Calculated properties

LAK ΔSCF on r²SCAN geometries gives an O atom (neighbours In at 2.14 Å (which has 5 O), In at 2.18 Å (6 O), In at 2.18 Å (6 O), In at 2.37 Å (6 O); 3.35 Å from the defect) at an O vacancy (charge +2; the missing O was bonded to 2 In and 1 Zn; nearest metals Zn at 2.1 Å, In at 2.5 Å, In at 2.5 Å, Zn at 2.6 Å and In at 3.4 Å) in amorphous In-Zn oxide (In:Zn = 5:1) (remark: not checked against measurements; a learned potential made the glass; without the cell's charged background, about 0.2 eV higher per unit of positive charge) a core-level O 1s binding-energy shift (relative to its element's mean in the defect-free film) of -0.16 eV.

DFT-PBEsol predicts that AlN with dual cation substitution by Zn (8.33%) and Ti (8.33%) in the layered-hexagonal (h-BN-type) phase, layers held planar (film constrained in plane to the (0001) net of the wurtzite phase, equibiaxial strain -2%, alloy modeled by one Al40Zn4Ti4N48 SQS) (remark: not checked against measurements) has a lattice constant a of 3.082 Å and a lattice constant c of 4.578 Å.

r²SCAN+rVV10 gives the reaction Al-O + H2S → Al-SH + H-O of one molecule with one Al-O bond in vitreous LaAlO3 (in the product, attacked Al[4O] on a representative 1.72 Å bond, leaving O[1Al, 2La] at 127° and 127° to the bond) (remark: a learned potential made the glass; other bonds change too; the molecule falls apart with no barrier; the attacked bond doesn't fully break) a distance from the attacked Al to the leaving O of 1.87 Å, a distance from the attacked Al to the molecule's S of 2.40 Å, a distance from the molecule's S to the transferred H of 2.48 Å and a distance from the leaving O to the transferred H of 0.97 Å.

PW6B95-D3(BJ)//ωB97X-D3(BJ) gives the reaction of IrCl3 with N2H4 to form Ir(NH2NH)Cl2 and HCl in the gas phase (remark: the same calculation in ωB97M-V missed its lab check on activation energies; strong spin-orbit coupling is left out) a transition-state enthalpy at 298 K (relative to the separated reactants, triplet path, step 2 of 2) of -63.9 kJ/mol.

LAK on r²SCAN geometries gives an O atom (bonded to 1 In and 2 Ga; 2.57 Å from the defect) at an O vacancy (charge +2; the missing O was bonded to 2 In, 1 Ga and 1 Zn; nearest metals Zn at 2.2 Å, In at 2.3 Å, In at 2.3 Å, Ga at 2.9 Å and Ga at 3.2 Å) in amorphous phase of In-Ga-Zn-O with 1:3:2 cation stoichiometry (remark: such values missed their lab check; a learned potential made the glass) a quadrupole coupling C_Q of ¹⁷O of 4.00 MHz.

DFT-HSE06 gives interstitial O near the interface of amorphous La2O3 on amorphous SiO2 (1.8 Å into the amorphous La2O3 from interface 1, bonded to 4 La at charge +2, bonded to 4 La at charge -2) (remark: one site in one model; the defect moves or rebonds away from this site) a net spin moment (charge state 0) of 0.00 μB, a length of the O atom's shortest bond, to La (charge state 0) of 2.249 Å and an intrinsic atomic orbital (IAO) charge of the O atom (charge state 0) of -0.74 e.

r²SCAN+rVV10 gives the Wulff shape of antipolar orthorhombic (Pbca) ZrO2 (long axis a, with water at a chemical potential of -1.5 eV from a free molecule's energy at 0 K, built from the faces (001), (010), (011), (100), (201), (210), (211)) (remark: not checked against measurements) an area share of the (210) faces of 9 %.

DFT-r2SCAN gives a Ga vacancy near the interface of Al2O3 on In0.5Ga0.5As(110) (5.0 Å into the In0.5Ga0.5As from interface 1, the upper (110) face of In0.5Ga0.5As against Al2O3, at a site bonded to 4 As) (remark: one site in one model; one charge is only metastable; includes a wider rearrangement of the stack; the defect moves or rebonds away from this site; not converged with the cell's size; the same calculation in HSE06 missed its lab check) a transition level above valence band of In0.5Ga0.5As (+1/-3) of 0.22 eV.